Simulation summary

- tetra-auricupride (AuCu): r2SCAN DOS within ~0.2 eV of E_F 0.278 states/eV per atom
- SrMg2InZn [I4mm]: SCAN DOS within ~0.2 eV of E_F 0.588 states/eV per atom
- CdZnGe2Bi4 [I-4]: rSCAN DOS within ~0.2 eV of E_F 0.087 states/eV per atom
- ordered Mo0.5W0.5C [P63/mmc]: HSE06 DOS within ~0.2 eV of E_F 0.229 states/eV per atom
- Zr2Pd2Ag2InAl [P-4m2]: HSE06 DOS within ~0.2 eV of E_F 0.311 states/eV per atom
- ZrPtPdIn [F-43m]: rSCAN DOS within ~0.2 eV of E_F 0.598 states/eV per atom, Fermi velocity averaged over the Fermi surface 4.728 10⁵ m/s
- Ru3AgCu2 [P4/mmm]: LDA DOS within ~0.2 eV of E_F 1.424 states/eV per atom
- Nb3MoSi2Ge2 [Pmm2]: SCAN+rVV10 DOS within ~0.2 eV of E_F 0.459 states/eV per atom
- LuO [P63/mmc], on the lattice of ScO: HSE06 DOS within ~0.2 eV of E_F 0.227 states/eV per atom
- La2CoCuC [P4/mmm]: PBEsol DOS within ~0.2 eV of E_F 0.535 states/eV per atom, G_Hill 40.69 GPa, VRH Young's modulus 107.1 GPa, elastic modulus C11 181.1 GPa, elastic modulus C12 46.39 GPa, elastic modulus C13 33.64 GPa
- Ta2Cr3Mn [R-3m], using the Ta2V3Mn cell parameters: PBEsol DOS within ~0.2 eV of E_F 1.573 states/eV per atom
- NbAsS [Immm]: BEEF-vdW DOS within ~0.2 eV of E_F 0.798 states/eV per atom
- Zr2Co2FeNi [C2/m]: LDA DOS within ~0.2 eV of E_F 1.010 states/eV per atom, spin polarization ratio near the Fermi energy -23.30 %, maximum site-projected spin moment 1.782 μB
- Hf2O [P-3m1]: r2SCAN DOS within ~0.2 eV of E_F 0.214 states/eV per atom, Fermi velocity averaged over the Fermi surface 7.117 10⁵ m/s, G_Hill 114.7 GPa, VRH Young's modulus 287.1 GPa, elastic modulus C11 346.3 GPa, elastic modulus C12 111.2 GPa
- TiMoAl [P63/mmc]: PBEsol DOS within ~0.2 eV of E_F 0.565 states/eV per atom, G_Hill 64.44 GPa, VRH Young's modulus 171.8 GPa, elastic modulus C11 279.6 GPa, elastic modulus C12 159.8 GPa, elastic modulus C13 66.32 GPa
- TaPt2 [Cmcm]: AM05 DOS within ~0.2 eV of E_F 0.464 states/eV per atom